DFT results

Task: estimate the r2SCANh result for LiLa3Ti2O9 (P2_1/c).
Answer: average volume per atom 12 Å³ per atom